orthorhombic CaMgAg4Si2S8 [Amm2, No. 38] by r2SCAN → formation energy from the elements -0.8 eV per atom
Mg3NbIr4 [P4/mmm] by HSE06 → N(E) within ~0.4 eV of EF 0.215 states/eV per atom
tetragonal Np2Ni2In [P4/mbm, No. 127] by HSE06 (remark: not the ground state) → N(E) within ~0.2 eV of EF 0.605 states/eV per atom, near-EF spin polarization 30.37 %, maximum local spin moment 3.555 Bohr magnetons
trigonal Ta2ReS2Se4 [P3m1, No. 156] by MS0 → N(E) within ~0.2 eV of EF 0.694 states/eV per atom
rhombohedral In2Ga3As4Sb [R3m, No. 160] by PET-OMat-S (machine-learned potential) (remark: without LO-TO splitting) → top zone-centre optical mode 243 cm⁻¹
rhombohedral Sc6TeO12 [R-3, No. 148], at 12 gigapascals by r2SCAN → cell volume per atom 11 Å^3/atom
rhombohedral Ti3MoN4 [R-3m, No. 166], ε_biax = +3% in the (0001) plane, all other strains zero by MACE-MPA-0 (machine-learned potential) → strain energy per atom 29.31 meV atom⁻¹, mean biaxial stress (tension positive) 14.97 GPa
monoclinic K2In2S3Te [C2, No. 5] by r2SCAN → lowest zone-centre optic mode frequency (negative when imaginary) 43.61 cm⁻¹